DFT results

crystal & symmetry & method & remark & result \\
\hline
orthorhombic VO₂ & Pbcn & r2SCAN+U & not an altermagnet & spin polarisation of the current along its most favourable direction 0.00 %; largest altermagnetic band splitting 0.00 eV; average AM spin splitting 0.000 eV \\
X1-Gd₂SiO₅ & - & r2SCAN & not an altermagnet, but too close in energy to one to be ranked & spin polarisation of the current along its most favourable direction 0.00 %; largest altermagnetic band splitting 0.00 eV; average AM spin splitting 0.000 eV \\
Cu3MgO4 & Pmm2 & r2SCAN+U & not an altermagnet & spin polarisation of the current along its most favourable direction 0.00 %; largest altermagnetic band splitting 0.00 eV; average AM spin splitting 0.000 eV \\
triclinic MnFeF₆ & P1̄ & r2SCAN+U & not an altermagnet & spin polarisation of the current along its most favourable direction 0.00 %; largest altermagnetic band splitting 0.00 eV; average AM spin splitting 0.000 eV \\
KMnMoO4F & Pna21 & r2SCAN & not an altermagnet & spin polarisation of the current along its most favourable direction 0.00 %; largest altermagnetic band splitting 0.00 eV; average AM spin splitting 0.000 eV \\
tetragonal ThFeSi & I4₁md & r2SCAN & - & spin polarisation of the current along its most favourable direction 57 %; largest altermagnetic band splitting 0.63 eV; average AM spin splitting 0.117 eV; altermagnetic (AM) stabilisation energy ΔE = min(E_non-AM) − min(E_AM) 46.6 meV per magnetic atom \\
orthorhombic ZrRuO₄ & P2₁2₁2 & r2SCAN & not an altermagnet & spin polarisation of the current along its most favourable direction 0.00 %; largest altermagnetic band splitting 0.00 eV; average AM spin splitting 0.000 eV \\
monoclinic Cu₂O(O₂) & P2/c & r2SCAN+U & not an altermagnet & spin polarisation of the current along its most favourable direction 0.00 %; largest altermagnetic band splitting 0.00 eV; average AM spin splitting 0.000 eV \\
monoclinic Li₂Fe₃O₅ & C2/m & r2SCAN+U & - & spin polarisation of the current along its most favourable direction 0.00 %; largest altermagnetic band splitting 0.00 eV; average AM spin splitting 0.000 eV \\
orthorhombic Cu₃InO₆ & Cmmm & r2SCAN+U & not an altermagnet, but too close in energy to one to be ranked & spin polarisation of the current along its most favourable direction 0.00 %; largest altermagnetic band splitting 0.00 eV; average AM spin splitting 0.000 eV \\
orthorhombic Ba₃CuRu₂O₉ & Cmcm & r2SCAN & not an altermagnet & spin polarisation of the current along its most favourable direction 0.00 %; largest altermagnetic band splitting 0.00 eV; average AM spin splitting 0.000 eV \\
tetragonal PrCoCH & P4₂/mmc & r2SCAN & not an altermagnet & spin polarisation of the current along its most favourable direction 0.00 %; largest altermagnetic band splitting 0.00 eV; average AM spin splitting 0.000 eV \\